{"formula": "monoclinic NbPtSe4", "sg": "P2/m, #10", "xc": "r²SCAN+D3(BJ)", "theoretical band gap [eV]": 0.00}
{"formula": "TaRuCN", "sg": "R3m", "xc": "GGA-PBE", "remark": "doubtful: the gap is so narrow that the bands may be crossed or inverted", "theoretical band gap [eV]": 0.12}